DFT results

Within r2SCAN+D3(BJ), PbCdI4 in C2/m is found to have a hole conductivity effective mass (directional harmonic mean) of 0.981 m_0.

Ba2S5O in C2 was studied in PBEsol (remark: doubtful: it relaxed to a cell whose proportions differ from the given one's by over 8%), where its hole conductivity effective mass (directional harmonic mean) equals 0.792 m_0, its highest zone-center phonon frequency of the computed cell equals 631.1 1/cm and its mixing energy relative to BaO3 and BaS3 in the Aea2 structure equals 88.71 meV/atom.

Al4PN3 in Pm-3m was studied in r2SCAN, where its hole conductivity effective mass (directional harmonic mean) equals 0.437 m_0.

Within PBEsol, Mg3ZnSeS2Te in Pmm2 is found to have a hole conductivity effective mass (directional harmonic mean) of 0.611 m_0 and a mixing energy relative to Mg3ZnSe3Te and Mg3ZnS3Te in the Pmm2 structure of 9.454 meV/atom.

Within r2SCAN+D3(BJ), a 2D slab of SbTeBr in P3m1 (2 layers) (remark: doubtful) is found to have a hole conductivity effective mass (directional harmonic mean) of 0.878 m_0.

LuSbI6 in C2 was studied in r2SCAN+D4, where its hole conductivity effective mass (directional harmonic mean) equals 1.055 m_0.

A sheet of CrAlSe3 in P21/m (1 layer) was studied in HSE06, where its hole conductivity effective mass (directional harmonic mean) equals 0.429 m_0 and its highest spin magnetic moment among all atomic sites equals 3.142 Bohr magnetons.

Within r2SCAN, LaAgMo2O8 in I-4 is found to have a hole conductivity effective mass (directional harmonic mean) of 5.478 m_0.

A 2D slab of CdI2 in P-3m1 (1 layer) was studied in r2SCAN+D3(BJ), where its hole conductivity effective mass (directional harmonic mean) equals 0.941 m_0.

Mg3BN3 in P4/mmm was studied in mTASK (remark: doubtful), where its hole conductivity effective mass (directional harmonic mean) equals 0.980 m_0.

Within PBEsol+D3(BJ), Na2AgCl3 in Immm (remark: doubtful) is found to have a hole conductivity effective mass (directional harmonic mean) of 1.492 m_0.

Lu2TaNbO8 in P2 was studied in PBEsol, where its hole conductivity effective mass (directional harmonic mean) equals 1.725 m_0 and its mixing energy relative to LuTaO4 and LuNbO4 in the P2/c structure equals 0.280 meV/atom.

InGaAl4N2P4 in Cm was studied in PBEsol, where its hole conductivity effective mass (directional harmonic mean) equals 0.533 m_0, its G_VRH equals 52.59 GPa, its Hill-averaged Young's modulus equals 134.8 GPa, its highest zone-center phonon frequency of the computed cell equals 703.0 1/cm, its mixing energy relative to InAl2NP2 and GaAl2NP2 in the Imm2 structure equals -0.003 meV/atom and its Voigt-Reuss-Hill Poisson ratio ν_VRH equals 0.281.

A 2D slab of Ge3S2I2 in C2/m (1 layer) was studied in HISS+SOC (remark: doubtful), where its hole conductivity effective mass (directional harmonic mean) equals 0.326 m_0.

Ga3Al3Sb2PAs3 in Cm was studied in PBEsol, where its hole conductivity effective mass (directional harmonic mean) equals 0.157 m_0, its G_VRH equals 38.11 GPa, its Hill-averaged Young's modulus equals 95.99 GPa, its highest zone-center phonon frequency of the computed cell equals 372.2 1/cm, its mixing energy relative to GaAlPAs and GaAlSbAs in the R3m structure equals -0.516 meV/atom and its Voigt-Reuss-Hill Poisson ratio ν_VRH equals 0.259.

BeZn4S3Te2 in R3m was studied in PBEsol, where its hole conductivity effective mass (directional harmonic mean) equals 0.271 m_0, its G_VRH equals 29.52 GPa, its Hill-averaged Young's modulus equals 76.91 GPa, its second-order elastic constant C11 equals 105.3 GPa and its second-order elastic constant C12 equals 44.83 GPa.

Within PBEsol, CdHgGeSiP4 in I-4 is found to have a hole conductivity effective mass (directional harmonic mean) of 0.210 m_0, a G_VRH of 39.65 GPa, a Hill-averaged Young's modulus of 101.9 GPa, a second-order elastic constant C11 of 117.3 GPa, a second-order elastic constant C12 of 59.60 GPa and a second-order elastic constant C13 of 62.37 GPa.

Within GAM, Cs8K2Cu2O4TeS in I4/mmm (remark: doubtful) is found to have a hole conductivity effective mass (directional harmonic mean) of 2.320 m_0.

Within r2SCAN+D3(BJ), BaSrAs4F16 in C2/m is found to have a hole conductivity effective mass (directional harmonic mean) of 4.668 m_0.

A 2D slab of Mg2Ga2S5 in P-3m1 (2 layers) was studied in LDA, where its hole conductivity effective mass (directional harmonic mean) equals 0.559 m_0.

CaIn2TeS3 in C2 was studied in GAM, where its hole conductivity effective mass (directional harmonic mean) equals 1.181 m_0.

Within PBEsol, AgZnCdTlS4 in I-4 (remark: doubtful: the gap is so narrow that the bands may be inverted) is found to have a hole conductivity effective mass (directional harmonic mean) of 0.133 m_0.

YSc4N5 in C2/m was studied in r2SCAN, where its hole conductivity effective mass (directional harmonic mean) equals 0.356 m_0.

MgCdZnS3 in Imm2 was studied in PBEsol, where its hole conductivity effective mass (directional harmonic mean) equals 0.463 m_0.

Li2TlI3 in P-4m2 was studied in HSE06 (remark: doubtful), where its hole conductivity effective mass (directional harmonic mean) equals 0.900 m_0.

HfSnO4 in I41/amd was studied in rSCAN (remark: doubtful), where its hole conductivity effective mass (directional harmonic mean) equals 1.653 m_0.

RbK2Nb3O9 in P3m1 was studied in r2SCAN (remark: doubtful), where its hole conductivity effective mass (directional harmonic mean) equals 1.706 m_0.

Within LMBJ, Mg2Hg2Te3Se in Pm is found to have a hole conductivity effective mass (directional harmonic mean) of 0.483 m_0.

Within r2SCAN, ordered Cd0.8Zn0.2S in Imm2 is found to have a hole conductivity effective mass (directional harmonic mean) of 0.403 m_0.

La2AgP2O in C2/m was studied in r2SCAN+D3(BJ), where its hole conductivity effective mass (directional harmonic mean) equals 0.628 m_0.

Within TASK, HgZn2SSe2 in I-4m2 is found to have a hole conductivity effective mass (directional harmonic mean) of 0.313 m_0.

Sn3ZnO4 in Pm was studied in LDA, where its hole conductivity effective mass (directional harmonic mean) equals 0.628 m_0.